RbBiO2 (space group R-3m)
functional: SevenNet-l3i5 (machine-learned potential)
elastic constant C44: 22.98 GPa
Poisson's ratio (Hill average): 0.291
longitudinal speed of sound in a polycrystal: 3.874 km/s
transverse speed of sound in a polycrystal: 2.102 km/s
elastic Debye temperature: 260.5 K

PbAl2ZrO6 (space group R32)
functional: DFT (PBE)
electron effective mass: 1.37 electron masses

matlockite (PbFCl) (space group P4/nmm), pressurized to 6 GPa
functional: DFT (PBEsol)
lattice constant a: 3.963 Å
lattice constant c: 6.963 Å
density: 7.947 g/cm³
mean distance to the nearest neighbour: 2.641 Å
shortest distance from Cl to its first shell of neighbours: 2.974 Å
longest distance from Cl to its first shell of neighbours: 3.446 Å
lab value: PbFCl (matlockite, P4/nmm) at ambient pressure: density 7.05 g/cm³; PbFCl (matlockite, P4/nmm) at ambient pressure: a = 4.1, c = 7.22 Å (single crystal, X-ray rotation and Laue)

ZnO (space group P6_3/mmc)
functional: HSE06@PBE
calculated band gap: 2.4 eV
lab value: ZnO (P63mc): band gap 3.37 eV (300 K)